DFT results

According to PBE0-D3(BJ) on r2SCAN+rVV10 geometries, the reaction Si-O + NH3 → Si-NH2 + H-O of one molecule with one Si-O bond in vitreous ZrSiO$_4$ (at one 1.68 Å bond picked as typical, with the attacked Si bonded to 4 O, and the leaving O to 2 Si and 1 Zr at angles of 87° and 123° to the bond) (remark: not checked against measurements; a learned potential made the glass; other bonds change too; the search is unsure in glasses with a metal) has an encounter complex energy relative to the infinitely separated molecule and glass of -0.20 eV.
At the r2SCAN+rVV10 level, the reaction Al-N + NH3 → Al-NH2 + H-N of one molecule with one Al-N bond in vitreous Al$_3$O$_3$N (at one 1.92 Å bond picked as typical, with the attacked Al bonded to 2 O and 2 N, and the leaving N to 4 Al at angles of 100°, 101° and 113° to the bond) (remark: not checked against measurements; a learned potential made the glass; other bonds change too; the search is unsure in glasses with a metal; includes a lasting rearrangement of the glass) shows an encounter complex energy relative to the infinitely separated molecule and glass of 1.48 eV.
According to PBE0-D3(BJ) on r2SCAN+rVV10 geometries, the reaction Si-N + CH3OH → Si-OCH3 + H-N of one molecule with one Si-N bond in vitreous Si$_2$N$_2$O (at one 1.69 Å bond picked as typical, with the attacked Si bonded to 1 O and 3 N, and the leaving N to 3 Si at angles of 90° and 156° to the bond) (remark: not checked against measurements; a learned potential made the glass; other bonds change too) has an encounter complex energy relative to the infinitely separated molecule and glass of 1.29 eV.
At the r2SCAN+rVV10 level, the reaction P-O + H2S → P-SH + H-O of one molecule with one P-O bond in BPSG dielectric containing three boron and two phosphorus atoms per 14 silicon atoms (represented by Si$_{28}$B$_6$P$_4$O$_{75}$) (at one 1.59 Å bond picked as typical, with the attacked P bonded to 4 O, and the leaving O to 1 P and 1 Si at an angle of 129° to the bond) (remark: not checked against measurements; the glass is a bond-switching model) shows an encounter complex energy relative to the infinitely separated molecule and glass of 0.37 eV.
According to PBE0-D3(BJ) on r2SCAN+rVV10 geometries, the reaction Si-O + H2 → Si-H + H-O of one molecule with one Si-O bond in standard-density a-SiO$_2$ network prepared by the bond-switch technique (at one 1.6 Å bond picked as typical, with the attacked Si bonded to 4 O, and the leaving O to 2 Si at an angle of 147° to the bond) (remark: not checked against measurements; the glass is a bond-switching model) has an encounter complex energy relative to the infinitely separated molecule and glass of -0.14 eV.
At the PBE0-D3(BJ) on r2SCAN+rVV10 geometries level, the reaction Si-N + HBr → Si-Br + H-N of one molecule with one Si-N bond in vitreous Si$_4$O$_5$N$_2$ (at one 1.75 Å bond picked for a low transition state, with the attacked Si bonded to 2 O and 2 N, and the leaving N to 3 Si at angles of 115° and 129° to the bond) (remark: not checked against measurements; a learned potential made the glass) shows an encounter complex energy relative to the infinitely separated molecule and glass of -0.46 eV.
At the rev-vdW-DF2 on r2SCAN+rVV10 geometries level, the reaction Si-OH + H2S → Si-SH + H2O of one molecule with one Si-OH bond in amorphous SiO2 with one OH group to six Si (modelled as Si36O75H6) (at one 1.61 Å bond picked as typical, with the attacked Si bonded to 4 O, and the leaving O to 1 H and 1 Si at an angle of 117° to the bond) (remark: not checked against measurements; the glass is a bond-switching model) shows an encounter complex energy relative to the infinitely separated molecule and glass of -0.16 eV.
According to PBE0-D3(BJ) on r2SCAN+rVV10 geometries, the reaction Ge-O + HCl → Ge-Cl + H-O of one molecule with one Ge-O bond in vitreous GeO$_2$ (at one 1.74 Å bond picked as typical, with the attacked Ge bonded to 4 O, and the leaving O to 2 Ge at an angle of 127° to the bond) (remark: not checked against measurements; a learned potential made the glass) has an encounter complex energy relative to the infinitely separated molecule and glass of -0.40 eV.